Calculated properties

With RPBE//rev-vdW-DF2, we obtain for the reaction Ru(C6H6)* → Ru(cyclo[CCHCHCHCHCH])* + H* on Al/Ru-terminated RuAl(110) an activation barrier from the adsorbed reactant of 1.38 eV.
With RPBE//rev-vdW-DF2, we obtain for the reaction Ta(CH3)3Cl* → Ta(CH3)2Cl* + CH3* on Al-terminated Al3Ta(110) precovered with 2.9 C2H5 per nm² (1.4 nm² cell) (remark: the saddle has no imaginary mode on a rigid slab) an activation barrier from the adsorbed reactant of 0.87 eV and a reverse activation barrier from the separately adsorbed products of 1.05 eV.
With RPBE on r2SCAN geometries, we obtain for vacancy-mediated Na diffusion in Ti2AlC [P6_3/mmc, #194] (on Al's site, paired with a vacancy of Al) (remark: the same calculation in r2SCAN missed its lab check; a structure wasn't relaxed in its final electronic state; diffusion in real samples may be far faster) an activation energy of diffusion with equilibrium vacancies (against bulk Al) of 3.46 eV.
Calculations on one Ar atom on free-standing graphene with a trivacancy with transition-state theory on r2SCAN+rVV10 (remark: not checked against measurements; assumes that the spin changes freely; rough, by a factor of ten or more; no tunnelling) yield a log10 of the rate of crossing the barrier through the sheet in s⁻¹ (per opening, from the gas at 1 bar, 25 °C) of -74.5, a log10 of the prefactor for crossing the barrier through the sheet in s⁻¹ (per opening, from the gas at 1 bar, 25 °C) of 5.1, a log10 of the rate of crossing the barrier through the sheet in s⁻¹ (per opening, from the gas at 1 bar, 400 °C) of -29.9 and a log10 of the prefactor for crossing the barrier through the sheet in s⁻¹ (per opening, from the gas at 1 bar, 400 °C) of 5.4.
Calculations on polar orthorhombic (Pca21) HfO2 with Si on 6.25% of the cation sites and Sn on 6.25% of the cation sites (stress-free, one quasi-random Hf28Si2Sn2O64 cell, uniform polarization reversal with oxygen crossing the cation planes, through Pbcm) with HSE06 on r2SCAN+rVV10 geometries (remark: not checked against measurements; the polar phase is strongly distorted) yield a switching barrier of 210.8 meV per formula unit.
Calculations on a Pd atom occupying an In lattice site (Pd_In) in ordered In0.25Al0.75As [P-43m, #215] (an ordered alloy) with r2SCAN with HSE06 band edges (remark: a charge may not be stable) yield a highest stable charge of 2 e and a lowest stable charge of -3 e.
Calculations on Cs adatom on free-standing single-layer hexagonal BN with a four-atom vacancy (one N plus its three nearest neighbours) whose 6 rim atoms are singly H-terminated with RPBE on r2SCAN+rVV10 geometries (remark: the same calculation in r2SCAN+rVV10 missed its lab check) yield a binding energy (at its deepest site, against the free atom, positive if bound) of -0.06 eV, an energy relative to the free atom (at the transition state for passing through) of 2.79 eV, an energy relative to an adatom on the pristine sheet (at its deepest site) of -0.04 eV and an energy relative to an adatom on the pristine sheet (at the transition state for passing through) of 2.69 eV.
Calculations on the gas-phase formation of Sc(OH)2Cl and HCl from Sc(OH)Cl2 and H2O by protonolysis with ωB97M-V//ωB97X-D3(BJ) (remark: this method missed its lab check on transition metals' reaction enthalpies) yield a reaction enthalpy at 298 K of 33.6 kJ/mol, a Gibbs energy of reaction at 100 °C and 1 bar of 33.3 kJ/mol, a Gibbs energy of reaction at 200 °C and 1 bar of 32.8 kJ/mol, a Gibbs energy of reaction at 300 °C and 1 bar of 32.1 kJ/mol and a Gibbs energy of reaction at 400 °C and 1 bar of 31.2 kJ/mol.
Calculations on an Al–N defect pair (Al_Hf–N_O) in HfO2 [Pca2_1, #29] (charge +3, spin 1/2, on the O site with 3 Hf at a mean 2.10 Å, about C1 symmetry, nucleus: O with 1 N at 1.32 Å and 2 Hf at 2.16 to 2.52 Å, 1.32 Å from the atom with the most spin) with HSE06 (remark: the electron may be partly the host's own) yield a principal ¹⁷O hyperfine value (smallest in size) of 16.4 MHz, a principal ¹⁷O hyperfine value (middle in size) of 18.6 MHz, a principal ¹⁷O hyperfine value (largest in size) of -106 MHz and a core-polarization part of the isotropic ¹⁷O hyperfine coupling of 32.7 MHz.
Calculations on an O atom (bonded to 3 Zn; to 1 Ga and 2 Zn without the defect; 1.46 Å from the defect) at interstitial H (charge -1; as a hydroxyl; nearest metals Ga at 2.4 Å, Zn at 2.5 Å, Zn at 2.5 Å, Zn at 2.7 Å and Zn at 2.7 Å) in amorphous GaZnO_x (Ga/Zn = 1/2) with HSE06 on r2SCAN geometries (remark: such values missed their lab check; a learned potential made the glass; metals trap two of the electrons, and in HSE06 such forms are almost never as stable as charge +1; includes a lasting rearrangement of the glass) yield a quadrupole coupling C_Q of ¹⁷O of -3.22 MHz.
With PBEsol on HSE06 geometries, we obtain for Ir at an interstitial site (Ir_i) in alpha-quartz SiO2 [P3_221, #154] (charge 0, spin 1/2, about C1 symmetry, nucleus: O with 2 Si at 1.61 to 1.63 Å, 2.91 Å from the atom with the most spin) an isotropic ¹⁷O hyperfine coupling a of -6.75 MHz, an axial ¹⁷O hyperfine coupling b (A∥ = a + 2b) of -2.59 MHz, a quadrupole coupling eQVzz/h of ¹⁷O of -5.20 MHz and a net spin on the atom (in its Voronoi cell) of 0.020 electrons.
Calculations on a Mn atom occupying a Ti lattice site (Mn_Ti) in rutile TiO2 [P4_2/mnm, #136] (charge -1, spin 2, about D2h symmetry, nucleus: Mn with 6 O at 1.94 to 2.09 Å, part of the defect and with the most spin) with r2SCAN on HSE06 geometries (remark: transition-metal guests' couplings missed their lab check; the orbital term is left out, and may be large) yield an isotropic ⁵⁵Mn hyperfine coupling a of -106 MHz and an axial ⁵⁵Mn hyperfine coupling b (A∥ = a + 2b) of 27.2 MHz.
With r2SCAN, we obtain for a Pt atom occupying a Si lattice site (Pt_Si) in 3C-SiC [F-43m, #216] (net spin 2 μB at charge 0 and 3 μB at charge -1) (remark: the spin is unsure; such values missed their lab check) a relaxation energy (charge 0, from the geometry of charge -1) of 0.25 eV, a Huang Rhys factor (charge 0, from the geometry of charge -1) of 3.8, an effective phonon energy (charge 0, along the 0/-1 configuration coordinate) of 54 meV, a relaxation energy (charge -1, from the geometry of charge 0) of 0.27 eV, a Huang Rhys factor (charge -1, from the geometry of charge 0) of 3.9 and an effective phonon energy (charge -1, along the 0/-1 configuration coordinate) of 57 meV.
Calculations on the band of the in-plane vibration of H bonded to three Mo (mixed with the up-and-down vibration of H bonded to three Mo; the higher in wavenumber of 2 such; one mode per cell) at the reacting site after the step Et* → CH2=CH2* + H* (earlier: Et is adsorbed alone) on bare Mo(110) (1.1 nm² cell) with r2SCAN+rVV10 (remark: the product may have lower forms) yield a share of the named motion in the band of 79 %.
With r2SCAN, we obtain for a Sc atom occupying a vanadium lattice site (Sc_V) in VN [P-6m2, #187] (remark: not checked against measurements) a solution energy (against bulk Sc and bulk V) of 1.14 eV.
Calculations on the reaction Zn-O + H2 → Zn-H + H-O of one molecule with one Zn-O bond in a-ZnSnO3 (lowest found in a search over such bonds) with PBE0-D3(BJ) on r2SCAN+rVV10 geometries (remark: the same calculation in r2SCAN+rVV10 missed its lab check on reaction energies; a learned potential made the glass; the search is unsure in glasses with a metal; reducing the cations instead may be far more favourable) yield a reaction energy (from the free gas and the empty glass, negative if favourable) of 0.21 eV.